DFT results

Ge, nitrogen on a lattice site paired with silicon on a lattice site, at the measured lattice, charge -1, atom: Ge with 1 N at 1.97 Å and 3 Ge at 2.45 to 2.54 Å, 2.0 Å from the defect / HSE06 ΔSCF on r2SCAN geometries (remark: such values missed their lab check; one k-point can split like atoms by about 0.3 eV) / Ge 2p core-level shift relative to the perfect crystal: 0.39 eV